Computed values

Within rev-vdW-DF2, SnMoS4 in P2/m, monoclinic is found to have an average distance from the S site to its 3 nearest neighbors of 2.530 Å.
Within PBEsol, Cd6S5Se in P3m1, trigonal is found to have a ΔHf of -0.61 eV/atom.